gas-phase reaction Ru(chd)(CO)2 + Si(OOH)(OSiH3)3 → RuH(OOSi(OSiH3)3)(chd)(CO)2, second reactant: a molecular model of a hydroperoxide; surface modeled: silica; chd: 1,3-cyclohexadiene; ωB97X-D3(BJ); q_Hirshfeld(Ru) in the first reactant: 0.30 e; H–O interatomic distance for the bond undergoing reaction in the second reactant: 0.97 Å; Mayer bond order in reactant 2 of the H–O bond involved in the reaction: 0.96
gas-phase oxidative addition Ru(CH3)Cp(CO) + HCl → RuH(CH3)CpCl(CO); ωB97X-D3(BJ); q_Hirshfeld(Ru) in the first reactant: 0.32 e; Cl–H interatomic distance for the bond undergoing reaction in the second reactant: 1.28 Å; Mayer bond order in reactant 2 of the Cl–H bond involved in the reaction: 0.99; net atomic charge of Cl in the second reactant from Hirshfeld analysis: -0.13 e
gas-phase oxidative addition Ru(PhEt) + H2O → RuH(PhEt)(OH), PhEt: ethylbenzene; ωB97X-V; q_Hirshfeld(Ru) in the first reactant: 0.20 e
gas-phase oxidative addition Ru(dmbd)(CO)2 + SiH4 → RuH(SiH3)(dmbd)(CO)2, dmbd: 2,3-dimethylbutadiene; ωB97X-D3(BJ); q_Hirshfeld(Ru) in the first reactant: 0.30 e; Si–H interatomic distance for the bond undergoing reaction in the second reactant: 1.48 Å; Mayer bond order in reactant 2 of the Si–H bond involved in the reaction: 0.96; net atomic charge of Si in the second reactant from Hirshfeld analysis: 0.29 e